DFT results

Compound & Space group & Case & Theory & Remark & Result \\
\hline
orthorhombic titanium disilicide (TiSi$_{2}$) & Cmcm & V_Si–B complex, lowest-energy Si site, B coordinated by 2 Si and 6 Ti & DFT (r2SCAN) & not checked against measurements & interstitial B–vacancy binding energy without zero-point correction (positive = attractive) 2.67 eV; E$_{b}$ of interstitial B to the vacancy (with ZPE, E$_{b}$ > 0 for attraction) 2.72 eV \\
hexagonal zirconium (Zr) & P6$_{3}$/mmc & B at a vacancy trap site, nearest neighbors of B: 6 Zr & PBEsol on rescaled r²SCAN geometries & not checked against measurements; a site further from the vacancy may bind it more & interstitial B–vacancy binding energy without zero-point correction (positive = attractive) -0.05 eV; zero-point-corrected vacancy binding energy E$_{bind}$ of interstitial B (ZPE from r2SCAN, positive when binding is favorable) -0.05 eV \\
cubic tungsten mononitride (WN) & Pm$\bar{3}$m & V_N–B complex, nearest neighbors of B: 6 W & DFT (r2SCAN) & not checked against measurements; a site further from the vacancy may bind it more & interstitial B–vacancy binding energy without zero-point correction (positive = attractive) -0.04 eV; E$_{b}$ of interstitial B to the vacancy (with ZPE, E$_{b}$ > 0 for attraction) -0.04 eV \\
tetragonal Ta$_{4}$N$_{5}$ & I4/m & V_N–B complex, most stable of the nonequivalent N vacancy sites, B neighboring 5 Ta & r²SCAN+rVV10 on rescaled r²SCAN geometries & not checked against measurements & interstitial B–vacancy binding energy without zero-point correction (positive = attractive) 3.74 eV; zero-point-corrected vacancy binding energy E$_{bind}$ of interstitial B (ZPE from r2SCAN, positive when binding is favorable) 3.76 eV \\
trigonal divanadium nitride (V$_{2}$N) & P$\bar{3}$1m & boron trapped by the vanadium vacancy, nearest neighbors of B: 1 N & r²SCAN+rVV10 on rescaled r²SCAN geometries & not checked against measurements; the lowest interstitial has a host atom off its site, which may take a high barrier to reach; in the undisturbed crystal it would dissolve less, bind to vacancies more strongly and perhaps move faster & interstitial B–vacancy binding energy without zero-point correction (positive = attractive) 0.34 eV; zero-point-corrected vacancy binding energy E$_{bind}$ of interstitial B (ZPE from r2SCAN, positive when binding is favorable) 0.37 eV \\
cubic elemental tantalum (Ta) & Im$\bar{3}$m & B at a vacancy trap site, nearest neighbors of B: 9 Ta & PBEsol on rescaled r²SCAN geometries & not checked against measurements & interstitial B–vacancy binding energy without zero-point correction (positive = attractive) 1.50 eV; zero-point-corrected vacancy binding energy E$_{bind}$ of interstitial B (ZPE from r2SCAN, positive when binding is favorable) 1.57 eV \\